We ran MACE-MPA-0 (machine-learned potential) on Y2Ir3Zn (R-3m, rhombohedral) and found that its volume is 18.1 Å³ per atom. We ran GGA-PBEsol on Cu3SnTe4 (I-42m) and found that its lowest optical phonon at the zone centre (negative if imaginary) is 54.94 cm⁻¹. When SrMgNI (P63mc) is calculated with GGA-PBEsol, the elastic Debye temperature is 278.1 K. When Hf2CdC (R3m, rhombohedral) is calculated with HSE, the formation energy is -0.62 eV per atom.